Calculated properties

When the removal of one surface atom as GeCl2(g) on Ge(100)-(2×1) with one OH and one H on each dimer, all OH on the same side of the dimer row, after replacing 3.1 OH per nm² by Cl (A = 1.28 nm² per surface cell) is calculated with rev-vdW-DF2//r²SCAN+rVV10 (remark: not checked against measurements; an upper bound; its electronic state is in doubt), the lowest removal energy found among the sites, with any ligands supplied by the surface is 3.62 eV.
When an extra Ag atom in organosilicate glass (SiCOH) with CH2 as a quarter of its bridges (charge +1, Fermi level at the gap centre, ⟨lowest-energy site⟩ averaged over the simulation cells) is calculated with r2SCAN (remark: not checked against measurements; the glass is a bond-switching model), the solution energy referenced to bulk Ag is 2.22 eV and the solution energy relative to a free silver atom is -0.65 eV.
When SiGe (F-43m) with Zn on 1.56% of the Si sites (3.7×10²⁰ cm⁻³) (ordered alloy, periodic array of neutral dopants, at the undoped r2SCAN lattice, no spin-orbit coupling) is calculated with TASK on r²SCAN geometries (remark: the same calculation in HSE06 missed its lab check), the optical effective mass of the undoped host at the same hole concentration in the rigid-band approximation is 0.293 m₀ and the unscreened plasmon energy of the undoped host at matched hole density in the rigid-band approximation (RBA) is 1.86 eV.
We ran r²SCAN ΔSCF on r²SCAN+rVV10 geometries on a C atom (bonded to H, 2 C and Pt; one of 3 alike) of intact adsorbed Pt(MeCp)Me3 on hydroxyl-covered monoclinic ZrO2(-111) with a bridging OH density of 4.5 × 10¹⁴ cm⁻² (adsorbed at a surface density of 0.75 × 10¹⁴ per cm²) (remark: not checked against measurements) and found that its core-level C 1s binding-energy shift (relative to C bonded to H, 2 C and Pt in gaseous Pt(MeCp)Me3, a mean over 3 such atoms) is -0.67 eV, its initial-state part of the C 1s shift (relative to C bonded to H, 2 C and Pt in gaseous Pt(MeCp)Me3, a mean over 3 such atoms) is 0.34 eV and its final-state (screening) part of the C 1s shift (relative to C bonded to H, 2 C and Pt in gaseous Pt(MeCp)Me3, a mean over 3 such atoms) is -1.01 eV.
We ran ωB97M-V/SMD//B3LYP-D4 with no outer waters on the aqueous conversion of [Sn(C6H4O2)(OH)3(H2O)]⁻ (octahedral, singlet, ligand bound by 2 phenolic O) to [Sn(C6H4O2)(OH)3]⁻ (trigonal bipyramidal, singlet, ligand bound by 2 phenolic O) (balanced by liquid water; ligand, in any protonation state: catecholate) (remark: not checked against measurements) and found that its ΔG⦵ at 25 °C is 5.1 kJ mol⁻¹.
When an O atom (bonded to 3 In and 1 Zn; 2.60 Å from the defect) at an O vacancy holding two H (charge 0; as two H on metals; the missing O was bonded to 3 In; nearest metals In at 2.0 Å, In at 2.3 Å, In at 2.5 Å, Zn at 2.9 Å and In at 3.4 Å) in amorphous In-Zn-O with In:Zn = 5:1 is calculated with r2SCAN (remark: such values missed their lab check; a learned potential made the glass), the oxygen-17 quadrupolar coupling C_Q is 1.00 MHz and the electric-field-gradient (EFG) asymmetry η is 0.75.
When an In atom (neighbours O at 2.10, 2.11, 2.23 and 2.51 Å; H at 1.79 Å; nearest metal In at 3.30 Å; 1.79 Å from the defect) at interstitial H (charge -1; as H on metal; nearest metals In at 1.8 Å, Ga at 2.3 Å, In at 2.9 Å, In at 2.9 Å and In at 3.7 Å) in a-InGaZnO (In:Ga:Zn = 10:1:1) is calculated with HSE06 ΔSCF on r²SCAN geometries (remark: not checked against measurements; a learned potential made the glass; usually not the lowest form at this charge; without the cell's charged background, about 0.2 eV higher per unit of positive charge), the ΔEB(In 3d) with respect to the pristine-film In average is -0.36 eV.
When the acid-assisted hydrolytic rupture of the Si–Cl bond in Si(SiH3)3–Cl (a cluster mimicking halogen-etched silicon) by the H3O⁺ ion in aqueous media (associative pathway, 2 additional explicit waters, etchant concentration 1 mol/L) is calculated with DLPNO-CCSD(T)/CBS//B3LYP-D4 plus ωB97M-V/SMD solvation (remark: this method missed its lab check; no saddle was found, so a constrained structure stands in for it; probably too high, as the hydronium must stay beside the bond), the Gibbs energy of activation Δ‡G for TS1 measured from the isolated reactants (formation of the Si-O bond, 25 °C) is 84.2 kJ mol⁻¹ and the Gibbs free energy of TS2 (Si–Cl bond cleavage with H transfer) relative to the separated reactants at 25 °C is 92.0 kJ mol⁻¹.
When a pair made of substitutional Zr on the Si site and interstitial F (Zr_Si–F_i) in low quartz (silicon(IV) oxide) (ground-state structure at each charge state q) is calculated with HSE06 (remark: not checked against measurements), the (0/−) level relative to the valence band maximum is 1.80 eV, the pressure coefficient of the (0/-1) transition level relative to the valence band maximum is 141 meV/GPa and the shift per unit pressure of the (0/-1) trap depth measured from the conduction band edge, EC − ET is -36 meV/GPa.
We ran PBEsol on randomly placed interstitial O atoms in CoAl (space group Pm-3m) (6.1 per 100 lattice sites, begun with parallel moments) (remark: the interstitials may not be on their most stable site; not fully relaxed) and found that its density of states at the Fermi level is 0.43 states/(eV atom).
When RuF5 adsorbed on an aluminum-terminated RuAl(100) slab precovered with 22.3 ruthenium atoms per nm² (lateral cell area: 1.07 nm²) is calculated with rev-vdW-DF2 (remark: the layer rearranges into a lower form than its reference; an adsorbed state may be short-lived; it may split as it lands; the layer has a lower arrangement that the search missed; the layer is metastable), the net QTAIM charge on the adsorbate is -1.45 e, the ΔWF on adsorption is 1.28 eV and the harmonic ν_max of the adsorbate is 606 cm⁻¹.
When an O atom (bonded to 2 In, 1 Ga and 1 Zn; 3.50 Å from the defect) at two interstitial H from a split H2 (charge 0; as one H on metal and a hydroxyl; the metals nearest to either H are Zn at 1.7 Å, Zn at 1.8 Å, In at 2.7 Å, Zn at 2.7 Å and Zn at 2.7 Å) in a-InGaZnO (In:Ga:Zn = 5:1:6) is calculated with r2SCAN (remark: such values missed their lab check; a learned potential made the glass; the sign means little, as η is near 1), the oxygen-17 quadrupolar coupling C_Q is 1.75 MHz and the electric-field-gradient (EFG) asymmetry η is 0.94.